the reaction Ru(dmbd)(CO)3* + O* → Ru(CO)3* + CH3C(CH2)C(CH3)CH2O* on Ru(10-15), dmbd: 2,3-dimethylbutadiene | r2SCAN+rVV10//rev-vdW-DF2 (remark: this method puts whole depositions too far uphill) | energy of reaction with all species adsorbed separately: -0.41 eV